crystal; system; method; remark; result
Ti(OiPr)4 adsorbed on Ru(0001), with a full layer of H in fcc hollows; coverage 0.63 per nm², intact; r²SCAN+rVV10; -; "shortest nonbonded distance from adsorbate H to surface Ru 2.83 Å; largest change in Ti-O bond length on adsorption -0.028 Å"
single V atom on suspended graphene with a hexavacancy (one C6 ring missing) whose 6 rim atoms are each saturated with one H; -; RPBE on r²SCAN+rVV10 geometries; not checked against measurements; barrier to pass through the sheet from where it lands 1.03 eV
gaseous Si(CH3)3(N(CH2)(CH3)); -; ωB97X-D3(BJ); -; dipole moment 1.08 D
isolated neutral Ba–Bi diatomic system; lowest electronic state found; scalar-relativistic r²SCAN; -; "highest occupied orbital energy (2.6 Å apart) -3.44 eV; highest occupied orbital energy (2.8 Å apart) -3.18 eV"
bare Mo(110) surface; "MoOCl4 adsorbed on a full inhibitor layer of aniline (bound by aniline → C6H6N* + ½ H2; 2.6 per nm²), 1.54 nm² cell"; transition-state theory on r²SCAN+rVV10; "not checked against measurements; each molecule is taken to wait as the bound ion; the adsorbed precursor is ionized, so this holds only at about one per cell; with estimated vibrations"; "Arrhenius activation energy of molecular desorption (400 °C) 2.52 eV; log10 of the prefactor of molecular desorption in s⁻¹ (400 °C) 16.6; log10 of the rate constant of molecular desorption in s⁻¹ (250 °C) -7.7; log10 of the rate constant of molecular desorption in s⁻¹ (400 °C) -2.3; log10 of the rate constant of molecular desorption in s⁻¹ (550 °C) 1.1"
monoclinic (P21/c) ZrO2 with Y on 6.25% and Gd on 6.25% of cation sites and compensating vacancies on 3.12% of O sites; stress-free, one quasi-random Zr28Y2Gd2O62 cell; PBEsol; -; "mean static permittivity (at fixed strain) 20.4; lowest principal static permittivity (at fixed strain) 17.5; middle principal static permittivity (at fixed strain) 20.9; highest principal static permittivity (at fixed strain) 22.7"
hydroxylated m-ZrO2(-111) with 4.5 × 10¹⁴ bridging OH/cm²; "MoO2Cl2 adsorbed on a full inhibitor layer of ethanol (bound by EtOH + OH* → C2H5O* + H2O; 4.5 per nm²), 1.33 nm² cell"; r²SCAN+rVV10; "not checked against measurements; includes a rearrangement of the surface"; molecular adsorption energy (negative if bound) -1.98 eV
AlMe3 adsorbed on GaN(10-10), with one F on each top Ga and one H on each top N; coverage 1.01 per nm², reacted: split into AlC2H6F (with F from the surface, on F) and CH3 (on Ga), 1 Al-C bond opened; r²SCAN+rVV10; "not checked against measurements; counts from the monomer, though the vapour can be largely dimers; other products may be lower"; reactive adsorption energy from the gas (negative if exothermic) -2.74 eV